* GaN (gallium mononitride), complex of a Zn-on-Ga substitution and a Fe-on-Ga substitution, charge -1, spin 5/2, about Cs symmetry, nucleus: Ga with 4 N at 1.91 to 1.96 Å, 3.19 Å from the atom with the most spin, mean of 2 alike: HSE06 C_Q(⁶⁹Ga) -11.1 MHz, quadrupole asymmetry parameter 0.10, N↑ − N↓ in the atom's Voronoi cell 0.008 electrons, l = 0 projected spin population in the atom's PAW sphere 0.002 electrons, atomic p spin population ρ_p (PAW sphere) 0.004 electrons, atomic d spin population ρ_d (PAW sphere) 0.003 electrons